In₂GaAl₄P₇ in Imm2, no. 44, substitutional Pb impurity at the In site, 1 out of 4 by r²SCAN+rVV10 → energy of substitution 1.90 eV